Calculated properties

0.25 ML O(hcp)/Ru(0001)-(2×2), Co atom (in C12H9Co2O6; bonded to 5 C) of reacted dicobalt hexacarbonyl tert-butylacetylene (split into C12H9Co2O6 (on O and Ru) and H (on Ru)), 0.57 nm⁻² coverage / r2SCAN+rVV10 (remark: other products may be lower) / shortest bond length Co-C 1.73 Å / longest bond length Co-C 2.14 Å / height above the adsorbate-free surface's top heavy atom 1.3 Å